First-principles data

Task: estimate the HSEsol result for cubic GeC$_{7}$ in P$\bar{4}$3m (biaxial ε$_{∥}$ = +0.5%, (001) plane).
Answer: calculated E$_{g}$^dir 3.294 eV

Task: estimate the HSE06@PBE result for orthorhombic CaPbZr$_{2}$O$_{6}$ in Amm2 (pressurized to 8 GPa).
Answer: calculated E$_{g}$^dir 4.182 eV